DFT (r2SCAN) run on Ta2Fe3Pt in P63/mmc finished: EFG asymmetry (Ta) = 0.13
DFT (r2SCAN) run on LiBa4AuO6 in Cmcm finished: EFG Vzz (Au) = 30.9 ×10²¹ V/m², EFG asymmetry (Au) = 0.35
DFT (r2SCAN) run on FeSbO2F2 in C2/c finished: molecular-field ordering temperature = 342 K, paramagnetic Curie temperature θp = -359 K, magnon bandwidth W = 38 meV, maximum spin-wave velocity = 15 km/s
r2SCAN with hybrid band edges run on amorphous Sr0.8Zr0.2O1.2/GaN gate stack (remark: a learned potential made the glass; this method failed a lab check: barrier for electrons) finished: CBM of Sr0.8Zr0.2O1.2 relative to GaN = 1.609 eV
r2SCAN with HSE06 band edges run on Al2Sn(BO3)2F2 in I41/amd, oxygen-on-fluorine antisite (O_F) finished: 0–0 transition energy for electron capture starting from charge state 0 = 3.82 eV, reorganization energy for electron capture by the q = 0 defect = 1.53 eV, mean phonon energy of the q → q − 1 electron-capture transition with q = 0 = 74 meV, lower limit on the Huang–Rhys factor for electron capture by a center of charge 0 = 20.7, classical barrier for nonradiative electron capture in the 0 charge state = 0.86 eV, peak photon energy emitted if electron capture by the 0 charge state is radiative = 2.29 eV
hybrid DFT (HSE06) run on lanthanum diarsenide in P21/c, silicon-for-arsenic substitution (Si_As), Wyckoff position 4e at (0.28, 0.62, 0.45) finished: (0/-1) defect level above the top of the valence band = 0.16 eV, (0/-1) defect level below the bottom of the conduction band = 0.24 eV
DFT (r2SCAN) run on K4AmF10 in C2/m finished: effective mass of holes at 2° to the ab-plane normal = 22 m0
DFT (r2SCAN) run on KNa2HgF6 in R3 finished: spin-wave stiffness coefficient = 74 meV Å², A_exch = 0.19 pJ/m